Simulation summary

formula, system, functional, remark, result
"Mo (110), bare", "reaction [C6H17N2Si]* + Ru(EtCp)2 → EtCp* + [C6H17N2Si]Ru(EtCp)* (Ru(EtCp)2 = bis(ethylcyclopentadienyl)ruthenium) at a full inhibitor layer of bis(dimethylamino)dimethylsilane (bound by SiMe2(NMe2)2 → SiC6H17N2* + ½ H2; 2.0 per nm²), 1.54 nm² cell", rev-vdW-DF2//r2SCAN+rVV10, "not checked against measurements; from a constrained structure, not a true saddle", ΔE‡ relative to the separated reactants 4.70 eV; E_a from the adsorbed state 5.38 eV
pristine (100) surface of TiN, "reaction Mo(cht)(CO)3 → C10H7MoO3* + H* (by C-H scission, on the surface's metal atoms; Mo(cht)(CO)3 = tricarbonyl(cycloheptatriene)molybdenum), 1.16 nm² cell", rev-vdW-DF2//r2SCAN+rVV10, r2SCAN+rVV10 missed its lab check on barriers, ΔE‡ relative to the separated reactants -0.16 eV
"Ru (0001), bare", "reaction Ru(EtCp)2 → C14H17Ru* + H* (by C-H scission; Ru(EtCp)2 = bis(ethylcyclopentadienyl)ruthenium) at a full inhibitor layer of benzenethiol (bound by PhSH → C6H5* + S* + ½ H2; 1.9 per nm²), less one molecule per cell,, 1.57 nm² cell", optB88-vdW//r2SCAN+rVV10, "not checked against measurements; an unconfirmed saddle; the inhibitors move aside, over an unknown barrier", "ΔE‡ relative to the separated reactants -0.36 eV; E_a from the adsorbed state 1.15 eV; shift of the transition-state energy by the inhibitor, inhibited less uninhibited surface, each at its best site 1.31 eV"
amorphous SiO2 with 4.1 OH per nm², "reaction O-H* + MoCl5 → O-MoCl4* + HCl at a full inhibitor layer of tris(dimethylamino)(methyl)silane (bound by SiMe(NMe2)3 + H* → SiC5H15N2* + C2H7N; 1.4 per nm²), 1.45 nm² cell", optB88-vdW//r2SCAN+rVV10, "not checked against measurements; from a constrained structure, not a true saddle; one patch of a glass that a learned potential made; the slab has a lower form", "ΔE‡ relative to the separated reactants -0.31 eV; shift of the transition-state energy by the inhibitor, inhibited less uninhibited surface, each at its best site 0.31 eV"
"W (110), bare", "reaction Hf(NEtMe)4 → Hf(NEtMe)3* + NEtMe* (Hf(NEtMe)4 = tetrakis(ethylmethylamido)hafnium) at a full inhibitor layer of 3-hexyne (bound by hexyne → C6H9* + ½ H2; 3.4 per nm²), less one molecule per cell,, 1.48 nm² cell", optB88-vdW//r2SCAN+rVV10, "not checked against measurements; from a constrained structure, not a true saddle", "ΔE‡ relative to the separated reactants 4.07 eV; E_a from the adsorbed state 5.30 eV; shift of the transition-state energy by the inhibitor, inhibited less uninhibited surface, each at its best site 6.75 eV"
amorphous WO3 with 4.1 OH per nm² (a model of tungsten's native oxide), "reaction O-H* + Ru(tmm)(CO)3 → O-Ru(CO)3(tmm·H)* (Ru(tmm)(CO)3 = tricarbonyl(trimethylenemethane)ruthenium) at a full inhibitor layer of trimethoxy(propyl)silane (bound by Si(nPr)(OMe)3 + H* → SiC5H13O2* + CH4O; 2.0 per nm²), less one molecule per cell,, 1.46 nm² cell", optB88-vdW//r2SCAN+rVV10, not checked against measurements; an unconfirmed saddle; one patch of a glass that a learned potential made, "ΔE‡ relative to the separated reactants -0.09 eV; E_a from the adsorbed state 0.97 eV; shift of the transition-state energy by the inhibitor, inhibited less uninhibited surface, each at its best site -0.21 eV"
bare Cu(111), "reaction Hf(NMe2)4 → Hf(NMe2)3* + NMe2* (Hf(NMe2)4 = tetrakis(dimethylamido)hafnium) at a full inhibitor layer of benzotriazole (bound by benzotriazole → C6H4N3* + ½ H2; 4.7 per nm²), 1.48 nm² cell", rev-vdW-DF2//r2SCAN+rVV10, "not checked against measurements; a surface atom is drawn up, over an unknown barrier; from a constrained structure, not a true saddle", ΔE‡ relative to the separated reactants 3.04 eV; E_a from the adsorbed state 3.63 eV
non-crystalline Si₃N₄ with 4.3 surface NH₂ and 4.3 surface NH per square nanometer, "reaction N-H* + Hf(MeCp)2Me(OMe) → N-Hf(MeCp)2(OMe)* + CH4 (Hf(MeCp)2Me(OMe) = methoxo(methyl)bis(methylcyclopentadienyl)hafnium) at a full inhibitor layer of acetic acid (bound by AcOH + NH2* → C2H3O2* + NH3; 4.3 per nm²), 1.16 nm² cell", rev-vdW-DF2//r2SCAN+rVV10, not checked against measurements; a spectator ligand has slipped on or left its metal; its edge-sharing tetrahedra may be unusually reactive; one patch of a glass that a learned potential made; the slab has a lower form, "ΔE‡ relative to the separated reactants 1.97 eV; E_a from the adsorbed state 2.71 eV; shift of the transition-state energy by the inhibitor, inhibited less uninhibited surface, each at its best site 1.79 eV; reaction energy from the separated reactants to the adsorbed products 0.83 eV; energy of the separated products relative to the separated reactants -0.14 eV"
amorphous SiCN:H with a hydrogen content of 21 at.% (simulation cell Si₄₆N₃₂C₂₆H₂₈), "reaction Si-C + NH3 → Si-NH2 + H-C of one molecule with one Si-C bond, mean over 3 typical bonds", r2SCAN+rVV10, "barely checked against measurements; the glass is a bond-switching model; this glass's gap and easiest reactions may be those of defects; probably about 0.2 eV too low, to judge by coupled cluster on molecules; many such bonds gave no path; at some sites a higher saddle may lie on the way", energy of the transition state with respect to the separated reactants (free molecule and glass) 1.96 eV
bare C54-TiSi2(001), "reaction Hf(NMe2)4 → Hf(NMe2)3* + NMe2* (Hf(NMe2)4 = tetrakis(dimethylamido)hafnium) at a full inhibitor layer of bis(dimethylamino)dimethylsilane (bound by SiMe2(NMe2)2 → SiC4H12N* + C2H6N*; 1.3 per nm²), less one molecule per cell,, 1.57 nm² cell", rev-vdW-DF2//r2SCAN+rVV10, not checked against measurements; the slab has a lower form, "ΔE‡ relative to the separated reactants -2.42 eV; E_a from the adsorbed state 0.49 eV; shift of the transition-state energy by the inhibitor, inhibited less uninhibited surface, each at its best site 0.19 eV; reaction energy from the separated reactants to the adsorbed products -2.77 eV"
a-HfO₂ with a surface OH coverage of 6.7 per nm², "reaction O-H* + Ru(tmm)(CO)3 → O-Ru(CO)3(tmm·H)* (Ru(tmm)(CO)3 = tricarbonyl(trimethylenemethane)ruthenium) at a full inhibitor layer of 3-hexyne (bound by hexyne + H* → C6H11*; 2.5 per nm²), 1.19 nm² cell", rev-vdW-DF2//r2SCAN+rVV10, not checked against measurements; one patch of a glass that a learned potential made, "ΔE‡ relative to the separated reactants 2.27 eV; E_a from the adsorbed state 2.83 eV; shift of the transition-state energy by the inhibitor, inhibited less uninhibited surface, each at its best site 1.74 eV; reaction energy from the separated reactants to the adsorbed products 1.12 eV"
"bare cubic TaN(100), distorted", "reaction HfI4 → HfI3* + I*, 1.54 nm² cell", RPBE//r2SCAN+rVV10, r2SCAN+rVV10 missed its lab check on barriers; a structure isn't fully relaxed; its electronic state is in doubt; the ideal slab's distortion is peculiar to this cell, ΔE‡ relative to the separated reactants -1.01 eV